Simulation summary

1. SnSb<sub>2</sub>Te<sub>4</sub> (space group R-3m, #166), ultrathin sheet, 1 layer: DFT-LDA electron affinity 4.5 eV